formula	symmetry	method	remark	maximum local moment m_max [Bohr magnetons]	volume magnetization μ0M [T]	absolute value of the spin polarization at EF [%]	energy of the lowest non-ferromagnetic order relative to the ferromagnetic state [meV per magnetic atom]
NaNi4O5	C2/m	r2SCAN meta-GGA	-	1.58	0.00	0.00	-62
Ac4IrCSeI	C2/m	r2SCAN meta-GGA	the magnetic order is undecided	0.14	0.01	17	0.0